amorphous (SnO₂)₀.₄₆₂(In₂O₃)₀.₁₈₃(SiO₂)₀.₃₅₅ was studied in r2SCAN+rVV10 (remark: a learned potential made the glass), where its density equals 5.354 g/cm³, its Young's modulus equals 97.1 GPa, its mean coordination of the cations equals 5.21, its mean bond length equals 1.996 Å and its formation energy equals -2.10 eV/atom.
amorphous Si58H42 at 1.881 g/cm³ was studied in r2SCAN with HSE06's shift (remark: a learned potential made the glass; this method failed a lab check: refractive index), where its refractive index at 633 nm equals 3.116.
amorphous Al₂O₃–SiO₂–Lu₂O₃ (69.9 mol% Al₂O₃, 23 mol% SiO₂, 7.1 mol% Lu₂O₃) was studied in r²SCAN (remark: a learned potential made the glass), where its static dielectric constant equals 8.72.
Within r²SCAN, amorphous Si₀.₆₃B₀.₂₉Al₀.₀₈O₀.₅₁N₀.₈₇ (remark: a learned potential made the glass) is found to have a static dielectric constant of 6.64.
amorphous Hf₀.₇₉Si₀.₂₁O₁.₈N₀.₁₄ was studied in r²SCAN (remark: a learned potential made the glass), where its static dielectric constant equals 16.0.
Within r²SCAN, amorphous Zn51Sn49 oxide (remark: a learned potential made the glass) is found to have a static dielectric constant of 14.0.
amorphous Ti88Ta12 oxide was studied in r2SCAN+rVV10 (remark: a learned potential made the glass), where its density equals 4.550 g/cm³, its Young's modulus equals 118 GPa, its mean coordination of the cations equals 5.66, its mean bond length equals 1.945 Å and its formation energy equals -3.25 eV/atom.
amorphous HfO₂–SiO₂ (50 mol% HfO₂, 50 mol% SiO₂) was studied in r²SCAN (remark: a learned potential made the glass), where its static dielectric constant equals 9.63.
Within r2SCAN with HSE06's shift, amorphous Sb₁₃Te₈₇ (at.%) (remark: a learned potential made the glass) is found to have a refractive index at 1550 nm of 4.978.
Within r2SCAN+rVV10, amorphous Si47B27Al26 oxynitride with 16% N (remark: a learned potential made the glass) is found to have a density of 2.375 g/cm³, a Young's modulus of 79.6 GPa, a mean coordination of the cations of 3.77, a mean bond length of 1.636 Å and a formation energy of -2.54 eV/atom.
amorphous Si₃₆Se₆₄ (at.%) was studied in r²SCAN (remark: a learned potential made the glass), where its static dielectric constant equals 5.82.
amorphous Mo₇₄Ti₁₇Ni₉ (at.%) was studied in r²SCAN (remark: a learned potential made the glass), where its density equals 8.953 g/cm³, its mean coordination equals 12.8, its mean bond length equals 2.848 Å and its formation energy equals 0.199 eV/atom.
Within r2SCAN+rVV10, amorphous Ge17Bi16Si15Te52 oxide (remark: a learned potential made the glass) is found to have a density of 5.540 g/cm³, a Young's modulus of 52.0 GPa, a mean coordination of the cations of 4.45, a mean bond length of 1.975 Å and a formation energy of -1.53 eV/atom.
amorphous Ta69Zn16Ti15 oxide was studied in r2SCAN with HSE06's shift (remark: a learned potential made the glass), where its theoretical Tauc gap equals 4.36 eV and its refractive index at 633 nm equals 2.145.
Within r²SCAN, amorphous (La₂O₃)₀.₁₈(HfO₂)₀.₃₄₇(ZrO₂)₀.₃₂(Y₂O₃)₀.₁₅₃ (remark: a learned potential made the glass) is found to have a static dielectric constant of 23.6.
amorphous (Ta₂O₅)₀.₂₉(TeO₂)₀.₇₁ was studied in r2SCAN with HSE06's shift (remark: a learned potential made the glass), where its theoretical Tauc gap equals 3.85 eV and its refractive index at 633 nm equals 2.105.
amorphous Si₀.₅₄Al₀.₄₆O₁.₄₉N₀.₁₈ was studied in r2SCAN+rVV10 (remark: a learned potential made the glass), where its density equals 2.689 g/cm³, its Young's modulus equals 112 GPa, its mean coordination of the cations equals 4.15, its mean bond length equals 1.721 Å and its formation energy equals -2.80 eV/atom.
amorphous As6Ag5Se89 was studied in r2SCAN with HSE06's shift (remark: a learned potential made the glass; this method failed a lab check: Tauc gap, between like materials), where its theoretical Tauc gap equals 1.20 eV.
amorphous ZnO–In₂O₃ (80.2 mol% ZnO, 19.8 mol% In₂O₃) was studied in r2SCAN with HSE06's shift (remark: a learned potential made the glass), where its refractive index at 633 nm equals 2.157.
amorphous Si₀.₈₉Ca₀.₁₁O₀.₇₂N₀.₇₈ was studied in r²SCAN (remark: a learned potential made the glass), where its static dielectric constant equals 7.89.
amorphous Co60B24P16 was studied in r²SCAN (remark: a learned potential made the glass), where its density equals 7.470 g/cm³, its mean coordination equals 11.0, its mean bond length equals 2.341 Å and its formation energy equals -0.127 eV/atom.
Within r2SCAN+rVV10, amorphous Ag₁₀Se₆₅S₂₅ (at.%) (remark: a learned potential made the glass) is found to have a density of 4.252 g/cm³, a Young's modulus of 16.6 GPa, a mean coordination of 2.51, a mean bond length of 2.413 Å and a formation energy of 0.0972 eV/atom.
Within r²SCAN, amorphous (Ta₂O₅)₀.₃₀₁(ZrO₂)₀.₆₀₁(Y₂O₃)₀.₀₉₈ (remark: a learned potential made the glass) is found to have a static dielectric constant of 20.9.
amorphous (Ta₂O₅)₀.₅₃₈(BaO)₀.₂₆₂(GeO₂)₀.₂ was studied in r2SCAN with HSE06's shift (remark: a learned potential made the glass), where its theoretical Tauc gap equals 4.79 eV and its refractive index at 633 nm equals 1.983.
Within r2SCAN with HSE06's shift, amorphous Hf60Zr33Sr7 oxide (remark: a learned potential made the glass) is found to have a theoretical Tauc gap of 5.24 eV and a refractive index at 633 nm of 2.099.
Within r2SCAN with HSE06's shift, amorphous Ge₁₄As₅₀Sb₅Se₃₁ (at.%) (remark: a learned potential made the glass; this method failed a lab check: Tauc gap, between like materials) is found to have a theoretical Tauc gap of 1.02 eV.
amorphous (ZrO₂)₀.₈₃(Nb₂O₅)₀.₁₁₁(Ta₂O₅)₀.₀₅₈ was studied in r2SCAN with HSE06's shift (remark: a learned potential made the glass), where its theoretical Tauc gap equals 4.45 eV and its refractive index at 633 nm equals 2.213.
amorphous Zr80Ti20 was studied in r²SCAN (remark: a learned potential made the glass), where its density equals 6.199 g/cm³, its mean coordination equals 12.2, its mean bond length equals 3.150 Å and its formation energy equals 0.135 eV/atom.
amorphous Hf₀.₆₅Zr₀.₂₆La₀.₀₉O₀.₉₂N₀.₆₉ was studied in r2SCAN+rVV10 (remark: a learned potential made the glass), where its density equals 8.544 g/cm³, its Young's modulus equals 154 GPa, its mean coordination of the cations equals 6.06, its mean bond length equals 2.187 Å and its formation energy equals -2.82 eV/atom.
amorphous Ge₂₈As₂₈Te₂₃Se₂₁ (at.%) was studied in r2SCAN with HSE06's shift (remark: a learned potential made the glass), where its refractive index at 1550 nm equals 3.662.
amorphous Nb47Ge40Ti13 oxide was studied in r²SCAN (remark: a learned potential made the glass), where its static dielectric constant equals 14.1.
amorphous Hf62La22Zr16 oxynitride with 45% N was studied in r2SCAN with HSE06's shift (remark: a learned potential made the glass), where its theoretical Tauc gap equals 3.23 eV and its refractive index at 633 nm equals 2.430.